crystal & symmetry & method & ΔH$_f$ [eV per atom] \\
\hline
CdHg2Zn2S5 & Imm2 & r2SCAN & -0.61 \\